formula	case	method	remark	harmonic wavenumber (intensity-weighted mean) [cm-1]
α-cristobalite SiO2(101) with 4.9 single silanols per nm²	band of the O-H stretch of weakly hydrogen-bonded OH bonded to Si (the higher in wavenumber of 2 such; 2 modes per cell) at the reacting site before the step O-SiMe3* + MoO2Cl2 → O-MoO2Cl* + SiMe3Cl (earlier: SiMe3(NMe2) binds at O-H and loses NMe2 as HNMe2), 1.6 nm² cell	PBEsol	such values missed their lab check in r2SCAN+rVV10	3574